First-principles data

TiSiC$_2$ (space group No. 156); DFT (LDA) (remark: doubtful); directionally averaged hole effective mass (harmonic mean) 1.886 m_e
LiSbTe$_2$ (space group No. 5); DFT-PBEsol; formation energy per atom -0.42 eV/atom
Pt6GeSi2 (space group P-62m), -1% biaxial strain in the (0001) plane; DFT-PBE; a-axis lattice constant 6.601 Å; lattice constant c 3.627 Å; crystal density 15.76 g/cm3; mean NN distance 2.454 Å; smallest first-neighbour distance of silicon 2.378 Å; distance from Si to its farthest first-shell neighbor 2.378 Å
Li$_2$TaPO$_6$ (space group No. 146); TPSS; CBM effective mass 1.37 m_e
TaNiSi2 (space group I4/mmm); DFT-r2SCAN; mean atomic volume 13.4 Å3/atom
CuCd (space group No. 221), ε$_{biax}$ = +1.5% in the (001) plane; LAK (remark: doubtful); energy difference ΔE with respect to the unstrained lattice 2.547 meV/atom
PaIr$_3$ (space group No. 221), +2.4% biaxial (001) strain at constant perpendicular cell length; DFT-r2SCAN; softest optical mode frequency at q = 0 (negative if unstable) 111.4 cm⁻¹
Au$_2$PdIn (space group No. 47); revTPSS; density of electronic states g(E) within roughly 0.2 eV on either side of the Fermi level 0.458 states/eV per atom; Fermi-surface average of v$_F$ 6.502 10⁵ m/s
Pb$_2$TiNbO$_6$ (space group No. 123); LAK; density of electronic states g(E) within roughly 0.2 eV on either side of the Fermi level 0.239 states/eV per atom; spin polarisation in the vicinity of the Fermi level 25.03 %; largest single-site spin moment (m$_{max}$) 0.358 Bohr magnetons
InBNAs (space group R3m); PET-MAD-S 1.6 (machine-learned potential); formation energy per atom -0.19 eV/atom
zincblende tin monocarbide (space group No. 216); DFT-PBEsol; a-axis lattice constant 5.034 Å; crystal density 6.806 g/cm3; mean NN distance 2.180 Å
WMo2N3 (space group Cm); DFT-r2SCAN; crystal density 11.51 g/cm3; mean NN distance 2.166 Å; a-axis lattice constant 12.45 Å; b-axis lattice constant 2.846 Å; lattice constant c 7.556 Å; angle β between the conventional lattice vectors a and c 115.9 degrees
LiSrP (space group No. 189), fixed LiBaP cell; GW (G0W0@PBE); calculated minimum direct band gap 2.192 eV
WMoO$_6$ (space group No. 65), pressure: 15 GPa; PET-OMat-S (machine-learned potential); mean atomic volume 14.2 Å3/atom
NiCu$_2$Al (space group No. 216), pressure: 3 GPa; WC; softest optical mode frequency at q = 0 (negative if unstable) 175.7 cm⁻¹
WMo$_3$SSe$_7$, atomically thin sheet, biaxial strain ε$_∥$ = -1%; LAK; CBM effective mass 0.51 m_e